DFT results

Within rev-vdW-DF2, Mo$_2$VTiSe$_4$Te$_4$ (space group P3m1, trigonal) (2:2 superlattice) is found to have an electronic density of states near the Fermi level (within about 0.4 eV) of 0.465 states/eV per atom, a spin polarization P close to the Fermi level of -9.90 % and a highest spin moment of any atom of 0.807 μ_B.
argentic fluoride (AgF$_2$) (space group Immm, orthorhombic) was studied in rev-vdW-DF2, where its electronic density of states near the Fermi level (within about 0.4 eV) equals 0.650 states/eV per atom.
Within MVS, NiSi2 (space group Fm-3m) is found to have an electronic density of states near the Fermi level (within about 0.4 eV) of 0.253 states/eV per atom.
ordered HfS$_{0.5}$Se$_{1.25}$Te$_{0.25}$ (space group P3m1, trigonal) was studied in r2SCAN-L, where its electronic density of states near the Fermi level (within about 0.4 eV) equals 0.181 states/eV per atom.
Within r2SCAN meta-GGA, InNiCoSb (space group Pmn2$_1$, orthorhombic) is found to have an electronic density of states near the Fermi level (within about 0.4 eV) of 0.629 states/eV per atom.
ordered Hf$_{0.5}$Zr$_{0.5}$TiGe (space group P4mm, tetragonal) (1:1 superlattice) was studied in r2SCAN meta-GGA, where its electronic density of states near the Fermi level (within about 0.4 eV) equals 0.749 states/eV per atom.
Within r2SCAN meta-GGA, GaRhMo$_3$V$_3$ (space group R$\bar{3}$, rhombohedral) (2:2 superlattice) is found to have an electronic density of states near the Fermi level (within about 0.4 eV) of 1.021 states/eV per atom.
V2IrRh (space group Cmmm) (2 + 2 superlattice) was studied in vdW-DF-cx, where its electronic density of states near the Fermi level (within about 0.4 eV) equals 0.824 states/eV per atom.
Within r2SCAN meta-GGA, Mg4La6GaSn (space group Cmmm) (2 + 2 superlattice) is found to have an electronic density of states near the Fermi level (within about 0.4 eV) of 0.824 states/eV per atom.
Within r2SCAN+rVV10, GaAlB$_2$N$_3$Sb (space group R3m, rhombohedral) (2:2 superlattice) (remark: doubtful: differences from other cells or methods may come from unequal k-meshes, smearings or other settings) is found to have an electronic density of states near the Fermi level (within about 0.4 eV) of 0.104 states/eV per atom.
TiAl3-type Pd$_3$V was studied in DFT (PBEsol), where its electronic density of states near the Fermi level (within about 0.4 eV) equals 0.900 states/eV per atom, its spin polarization P close to the Fermi level equals 15.32 % and its highest spin moment of any atom equals 0.348 μ_B.
Within TM, NiMo (space group Pmma, orthorhombic) is found to have an electronic density of states near the Fermi level (within about 0.4 eV) of 0.860 states/eV per atom.
Within LAK, Zr4MnFeZn2 (space group P4/mmm) (1 + 1 superlattice) is found to have an electronic density of states near the Fermi level (within about 0.4 eV) of 0.506 states/eV per atom.
Pt$_2$Ni$_3$Co$_3$ (space group Pmmn, orthorhombic) (2:2 superlattice) was studied in DFT-LDA, where its electronic density of states near the Fermi level (within about 0.4 eV) equals 1.265 states/eV per atom, its spin polarization P close to the Fermi level equals -37.57 %, its highest spin moment of any atom equals 1.668 μ_B, its magnetocrystalline anisotropy energy E$_{MCA}$ (positive favors an easy axis) equals 0.313 meV atom⁻¹, its uniaxial magnetocrystalline anisotropy constant K$_u$ (positive for easy axis) equals 4.432 MJ/m³ and its orbital moment m$_{orb}$ of the most strongly magnetic element equals 0.063 μ_B.
Within r2SCAN meta-GGA, ordered YSi$_{1.5}$Ge$_{1.5}$ (space group C2/m, monoclinic) (2:2 superlattice) is found to have an electronic density of states near the Fermi level (within about 0.4 eV) of 0.326 states/eV per atom.
ordered Hf$_{0.25}$Zr$_{0.25}$Ti$_{0.5}$Te$_2$ (space group P2$_1$/m, monoclinic) (2:2 superlattice) was studied in OFR2 (remark: doubtful: the k-mesh, or the interpolation on it, may be too coarse), where its electronic density of states near the Fermi level (within about 0.4 eV) equals 0.421 states/eV per atom.